Simulation summary

We ran HSE06 ΔSCF on r2SCAN+rVV10 geometries on a C atom (in a molecule with no bond to the surface; bonded to 2 H and 2 C; one of 2 alike) of intact adsorbed 3-hexyne on hydroxylated α-Al2O3(0001) termination with 15.3 μ-OH/nm² (coverage 0.73 per nm²) (remark: not checked against measurements) and found that its core-level C 1s binding-energy shift (relative to C bonded to 2 H and 2 C in gaseous hexyne) is -1.04 eV.
When the reaction Ru(C6H6)(chd)* + O* → Ru(C6H6)* + cyclo[CH(O)CH2CH2CHCHCH]* on Ru(10-15) precovered with 5.9 O per nm² (1.69 nm² cell, chd: 1,3-cyclohexadiene) is calculated with optB88-vdW//rev-vdW-DF2 (remark: the same calculation in rev-vdW-DF2 missed its lab check on clean surfaces' barriers; the layer rearranges into a higher form than its reference, and a lower one may exist; an adsorbate's ring lies on the surface, and has nearly left its metal; the barrier may be far too high, as the path may not begin at the reactant's lowest pose; the search may have missed a lower arrangement of the layer; the barrier may be too low, as DFT didn't follow the whole path; a lower path may have been missed; DFT didn't follow the whole path), the activation barrier from reactants adsorbed at infinite separation is 1.76 eV.
We ran LAK on r2SCAN geometries on ZnSe (F-43m) with 6.25% of the Se atoms replaced by P (1.4×10²¹ cm⁻³) (periodic array of neutral dopants, at the undoped r2SCAN lattice, no spin-orbit coupling) (remark: the same calculation in HSE06 missed its lab check) and found that its rigid-band blue shift of the absorption edge of the undoped host at the same hole density is 0.414 eV, its rigid-band m*_opt of the dopant-free host at matched hole concentration is 0.741 m₀ and its unscreened plasma energy of the undoped host in the rigid-band approximation at the same hole concentration is 1.60 eV.
When the ligand transfer F* + TiBr4 → Br* + TiFBr3, which hands Br to a top La atom (originally bonded to 9 F) on LaF3(0001) (1.33 nm² cell) is calculated with rev-vdW-DF2//r2SCAN+rVV10 (remark: r2SCAN+rVV10 missed its lab check on barriers; a higher saddle may lie on the way; other bonds change too; the saddle may be that of another motion), the activation energy from the adsorbed state is 0.38 eV, the relative energy of the transition state, with the separated reactants as zero is -0.57 eV, the transition-state energy relative to the adsorbed products is 0.69 eV and the overall energy barrier, desorption included (largest energy rise from any state to any later state) is 0.99 eV.
We ran r2SCAN on HSE06 geometries on P on Si's site next to Si on Hf's site in HfSiO4 in I41/amd (charge 0, spin 1/2, about C1 symmetry, nucleus: O with 1 Si at 1.59 Å and 1 Hf at 2.09 Å, 2.69 Å from the atom with the most spin) (remark: in a test radical the isotropic part was over 25% off the all-electron value) and found that its isotropic hyperfine interaction with the oxygen-17 nucleus is -60.3 MHz and its A_dip(¹⁷O) (A∥ = A_iso + 2A_dip) is -5.11 MHz.
We ran r²SCAN on Pd on Y's site in rhombohedral YOF in R-3m (remark: this charge state isn't settled) and found that its Bader charge on Pd for defect charge state q = +3 is 1.60 e.
When carbon-alloyed rutile TiO2 containing 1 C in place of Ti per 16 formula units (stress-free, space group Cm) is calculated with r2SCAN+rVV10 (remark: not checked against measurements), the normalized projection of the VBM onto O atoms is 0.97, the titanium character of the conduction-band-edge states is 0.95 and the oxygen character of the conduction-band-edge states is 0.05.
When niobium diffusion via vacancies in hexagonal zirconium (Zr) in P63/mmc (on Zr's site, paired with a vacancy of Zr) is calculated with r²SCAN, the m_Nb at the TS is 0 μ_B, the relaxation volume at the saddle point is -17.9 Å^3 and the minimum Nb-Zr distance at the transition state is 2.72 Å.
When an O atom (bonded to 2 Ga and 1 Zn; 2.40 Å from the defect) at an O vacancy holding one H (charge +1; as H on metal; the missing O was bonded to 1 Ga and 3 Zn; nearest metals Ga at 1.7 Å, Zn at 2.0 Å, Zn at 2.1 Å, Zn at 2.6 Å and Zn at 3.4 Å) in amorphous In-Ga-Zn oxide (In:Ga:Zn = 1:3:6) is calculated with LAK on r2SCAN geometries (remark: such values missed their lab check; a learned potential made the glass), the NQCC C_Q for ¹⁷O is 4.30 MHz.
We ran rev-vdW-DF2 on the band of the antisymmetric Mo-Cl stretch of Cl bonded to Mo (the lower in wavenumber of 2 such; one mode per cell) at the reacting site before the step O-MoCl4* + AlMe3 → O-MoMeCl3* + AlMe2Cl (earlier: MoCl5 binds at O-H and loses Cl as HCl) on hydroxylated (101) face of α-cristobalite SiO2 with 4.9 OH nm⁻² present as single silanols (1.6 nm² cell) (remark: such values missed their lab check in r2SCAN+rVV10; less sure, as it couples to atoms that were held) and found that its harmonic vibrational wavenumber ν̃ is 372 cm^-1.
When Rh(acac)(CO)2 adsorbed on the Rh(100) surface (acac: acetylacetonate) is calculated with optB88-vdW//rev-vdW-DF2 (remark: the same calculation in rev-vdW-DF2 missed its lab check on binding energies), the harmonic Gibbs free energy of adsorption at 10 Pa and 200 °C is -2.49 eV, the harmonic Gibbs free energy of adsorption at 10 Pa and 300 °C is -2.16 eV and the harmonic Gibbs free energy of adsorption at 10 Pa and 400 °C is -1.84 eV.
When the complex formed between MoO2Br2 and GeH3 prior to the gas-phase abstraction yielding MoO2Br and GeH3Br (doublet) is calculated with PBE0-D3(BJ)//ωB97X-D3(BJ) (remark: not checked against measurements), the H − H(separated reactants) at 298 K is -16.8 kJ/mol.
We ran r2SCAN with semicore states on the 24 Zn atoms in amorphous In-Zn oxide (In:Zn = 2:1) (defect-free, quenched sample 5) (remark: such values missed their lab check; a learned potential made the glass) and found that its mean absolute C_Q(⁶⁷Zn) (all sites) is 22.7 MHz, its average absolute nuclear quadrupole coupling constant (C_Q) of ⁶⁷Zn for the 17 sites with 4-fold oxygen coordination is 23.9 MHz and its average absolute nuclear quadrupole coupling constant (C_Q) of ⁶⁷Zn for the 7 sites with 5-fold oxygen coordination is 19.6 MHz.
When a cobalt interstitial defect neighboring gallium at a substitutional site in silicon (Si) (charge 0, spin 1, about C3v symmetry, nucleus: Si with 4 Si at 2.35 to 2.36 Å, 4.55 Å from the atom with the most spin, mean of 3 alike) is calculated with DD-PBE0 on HSE06 geometries (remark: the isotropic part lacks core polarization), the ²⁹Si Fermi contact term is -3.73 MHz and the ²⁹Si dipolar hyperfine coupling T (A∥ = a_iso + 2T) is -0.63 MHz.
When the CHCCCHCCHO/Ir(100) adsorption system is calculated with RPBE//rev-vdW-DF2 (remark: the same calculation in rev-vdW-DF2 missed its lab check), the formation energy relative to CH4(g), H2O(g) and H2(g) is 8.33 eV.
When randomly distributed substitutional Re on W sites in cubic tungsten (W) in Im-3m (6.0 per 100 lattice sites) is calculated with PBEsol, the rms displacement u_rms of atoms from their lattice sites is 0.01 Å and the ε_max, largest principal strain against the volume-matched perfect crystal, in any cell, ±2 pp is 0.2 %.
When an O vacancy with added H and F near the interface of orthorhombic Hf0.5Zr0.5O2(100) on amorphous SiO2 (0.7 Å into the orthorhombic Hf0.5Zr0.5O2 from interface 1) is calculated with r²SCAN (remark: one site in one model; shallow levels aren't counted; its depth differs with its charge), the stable charge state (EF at VBM of orthorhombic Hf0.5Zr0.5O2) is 2 e and the lowest-formation-energy charge state at the CBM of orthorhombic Hf0.5Zr0.5O2 is -2 e.
We ran binary-encounter-Bethe (BEB) theory on G0W0 levels//ωB97X-D3(BJ) on gaseous Si(CH2Ph)(OMe)3 (name: (benzyl)trimethoxysilane) (remark: this method missed its lab check) and found that its maximum total electron-impact ionization cross section is 34.0 Å².
We ran r²SCAN on 2D α-In2Se3-like AlGaS2Se with the bottom-to-top atomic sequence S-Al-Se-Ga-S (the polar form is the one with its fourfold metal below, in the reversed form with its fourfold metal above, on the polar form's lattice) (remark: not checked against measurements) and found that its VBM relative to the vacuum level above is -5.200 eV and its CBM energy referenced to the top-surface vacuum level is -3.528 eV.
We ran DD-PBE0 + transition-state theory with r2SCAN prefactors on V_O in amorphous In-Ga-Zn-O (In:Ga:Zn = 10:1:1 at. ratio) (mean over sites) (remark: a learned potential made the glass; not checked against measurements; only 11 of 28 sites gave a value; in r2SCAN it would probably ionise first at most sites; a larger cell would probably lower r2SCAN's barrier at most sites) and found that its log₁₀ Γv (Γv in s⁻¹), minimum-barrier vacancy hop, charge 0, T = 100 °C is -12.7 and its log₁₀ Γv (Γv in s⁻¹), minimum-barrier vacancy hop, charge 0, T = 400 °C is -0.9.
When CH3NCH2 adsorbed on the Co/Si-terminated CoSi2(110) surface is calculated with rev-vdW-DF2, the change in zero-point energy upon adsorption is 0.06 eV, the net QTAIM charge on the adsorbate is -1.27 e, the work function change upon adsorption at one adsorbate per 1.21 nm² is -0.46 eV and the highest harmonic wavenumber of the adsorbate is 3010 cm^-1.
We ran LAK on r2SCAN geometries on a Zn atom (bonded to 5 O at 1.95 to 2.33 Å) in amorphous mixed oxide of indium, gallium and zinc in the atomic proportions 1:3:2 (defect-free, quenched sample 6) (remark: such values missed their lab check; a learned potential made the glass) and found that its ⁶⁷Zn quadrupolar coupling constant C_Q is 21.6 MHz.
We ran r2SCAN on HSE06 geometries on a hydrogen interstitial defect neighboring titanium on the aluminum site in aluminum nitride (AlN) (charge +1, spin 1/2, about Cs symmetry, nucleus: Al with 4 N at 1.89 to 1.90 Å, 3.2 Å from the atom with the most spin, mean of 2 alike) (remark: this charge is never the stable one; the isotropic part lacks core polarization) and found that its ²⁷Al isotropic hyperfine coupling constant is 4.46 MHz and its b(²⁷Al) = (A∥ − A_iso)/2 is 0.69 MHz.
When O diffusion into the Si/Ti-terminated TiSi(210) surface (axes b < c < a, 1.0 O atoms/nm², from its most stable site on the surface to that up to 2.15 Å deep) is calculated with BEEF-vdW + harmonic transition-state theory on rescaled rev-vdW-DF2 geometries and vibrations (remark: not checked against measurements), the log10 k (k in s⁻¹) at 200 °C is -9.7, the log10 k (k in s⁻¹) at 300 °C is -5.8 and the log10 k (k in s⁻¹) at 400 °C is -3.1.